Calculated properties

r2SCAN on HSE06 geometries run on wurtzite AlN in P63mc, Ge on Al's site next to Ti on Al's site, charge +1, spin 1/2, about Cs symmetry, nucleus: N with 3 Al at 1.85 to 1.89 Å and 1 Ti at 2.03 Å, 2.03 Å from the atom with the most spin (remark: in a test radical the isotropic part was over 25% off the all-electron value) finished: ¹⁴N isotropic hyperfine coupling constant = 0.14 MHz, ¹⁴N anisotropic hyperfine constant b (A∥ = a + 2b) = 1.49 MHz
PBEsol on HSE06 geometries run on wurtzite gallium(III) nitride in P63mc, no. 186, magnesium at the gallium position adjacent to magnesium at the gallium position (Mg_Ga–Mg_Ga), charge -1, spin 1/2, about Cs symmetry, nucleus: N with 2 Ga at 1.93 Å and 2 Mg at 2.10 to 2.14 Å, with the most spin finished: ¹⁴N isotropic hyperfine coupling constant = 8.87 MHz, ¹⁴N anisotropic hyperfine constant b (A∥ = a + 2b) = 17.7 MHz, quadrupolar coupling constant C_Q for nitrogen-14 = 1.65 MHz, spin-up minus spin-down electron count in the atom's Voronoi cell = 0.389 electrons
HSE run on c-boron nitride, interstitial hydrogen adjacent to beryllium at the boron position (H_i–Be_B), charge -1, spin 1/2, about C3v symmetry, nucleus: N with 4 B at 1.55 to 1.59 Å, 1.89 Å from the atom with the most spin, mean of 3 alike (remark: this charge is never the stable one) finished: ¹⁴N isotropic hyperfine coupling constant = 19.8 MHz, ¹⁴N anisotropic hyperfine constant b (A∥ = a + 2b) = 2.23 MHz, quadrupolar coupling constant C_Q for nitrogen-14 = 0.11 MHz, asymmetry parameter η = 0.66, spin-up minus spin-down electron count in the atom's Voronoi cell = 0.039 electrons, spin-up minus spin-down s occupation in the atom's PAW sphere = 0.006 electrons